First-principles data

At the r2SCAN level, Mo3Nb2 (100) (space group C2/m) (12.9 Å thick film) shows a workfunction of 3.62 eV.

At the HSE06 level, Sn7Ti10 (11-20) (space group P-31m) (8.1 Å thick film) shows a workfunction of 4.05 eV.

At the HSE06 level, Sn2Ta (101) (space group I4/mcm) (6.5 Å thick film) (remark: doubtful: the cells may differ in a second way, such as a distortion that only some of them made, so their differences needn't come from the stated change) shows a workfunction of 4.15 eV.

At the r²SCAN+D3(BJ)-ATM level, a neutral Pt-on-Se antisite (site 2 of 3) in a sheet of Ta2PtSe6 (27-atom supercell) (remark: doubtful) shows a workfunction of 4.83 eV.

According to HSE03, the (101) surface of Nb5Mo4 (space group I4/mmm) (12.1 Å film) has a workfunction of 3.73 eV.

At the r2SCAN level, the (010) surface of LaRu2B2 (space group Fddd) (6.8 Å film) shows a workfunction of 3.90 eV.

At the PBEsol level, Al6PdLa2 (10-10) (space group P-3m1) (21.0 Å thick film) shows a workfunction of 3.17 eV.

According to PBEsol, a (10-10)-oriented film of AuPd2Sc3Mg3 (thickness ≈ 12 Å, indices referred to the ordered cell) has a workfunction of 3.55 eV.

According to LDA, a (110)-oriented film of IrYb (thickness ≈ 12 Å, Pd substituted for the outermost Ir) has a workfunction of 3.68 eV.

At the HSE06 level, FeRu2V5 (100) (space group I4/mmm) (4.1 Å thick film) shows a workfunction of 4.52 eV.

According to HSE06, a (100) film of ZrTiAg (about 9 Å thick, with Hg for the outermost Ag) has a workfunction of 3.61 eV.

According to PBEsol, Cr2MoNbC2 (110) (space group P4mm) (8.6 Å thick film) has a workfunction of 4.65 eV.

According to PBEsol, Mo4W3Ta (010) (space group Immm) (11.2 Å thick film) has a workfunction of 4.73 eV.

According to r²SCAN+rVV10, F substituting for O in a sheet of GeO (1 in 16) (remark: doubtful) has a workfunction of 4.53 eV.

At the vdW-DF2 level, Zr8CN2 (001) (space group C2/m) (4.9 Å thick film) shows a workfunction of 3.28 eV.

According to HSE12s, RuTa4 (100) (space group I4/m) (3.6 Å thick film) has a workfunction of 4.04 eV.

According to PBEsol, PdCo4Sc5 (110) (space group P4/mmm) (8.7 Å thick film) has a workfunction of 3.92 eV.

At the HISS level, RuMnCaSi2 (100) (space group I-4m2) (7.9 Å thick film) shows a workfunction of 3.91 eV.

At the BEEF-vdW level, Sn2GaIn6 (100) (space group C2/m) (18.6 Å thick film) shows a workfunction of 4.23 eV.

At the HISS level, Ga4Ti2Sc (101) (space group I4/mmm) (16.6 Å thick film) shows a workfunction of 4.64 eV.

At the vdW-DF3-opt1 level, a (001)-oriented film of Ta3Hf2 (thickness ≈ 9 Å, indexed as {433} in the underlying cubic cell, Zr substituted for the outermost Hf) shows a workfunction of 3.50 eV.

At the HSE06 level, Ga4CuPt (101) (space group P4/mmm) (10.1 Å thick film) shows a workfunction of 4.18 eV.

At the PBEsol level, Al3V5 (100) (space group I4/mmm) (7.3 Å thick film) shows a workfunction of 4.52 eV.

At the r²SCAN+SOC level, the (11-20) surface of AuIn2Sn2Sb (space group R-3m) (8.1 Å film) shows a workfunction of 4.39 eV.